At the PBEsol level, ordered CdSe0.5Te0.5 (#115) (-2.25% uniaxial strain parallel to [001]) shows a calculated bandgap of 0.39 eV. According to PET-OMAD-S (machine-learned potential), MgHg2ZnTe4 (R3m) has a bulk modulus of 41 GPa. At the r²SCAN level, TiGaAl2 (#139) (in the unit cell of ZrGaAl2) shows an average nearest-neighbor distance of 2.766 Å and an average Ti-site bond length (12 nearest neighbors) of 2.925 Å. According to AM05, MoGe (Cmcm) has a V/N of 15.1 A^3/atom.